{"formula": "V5Mn6Ge", "sg": "Cmmm", "xc": "PET-OMat-S (machine-learned potential)", "B_0 [GPa]": 198}
{"formula": "MgIn2Ga2", "sg": "P4/mbm, tetragonal", "xc": "DFT-PBEsol", "B_0 [GPa]": 49}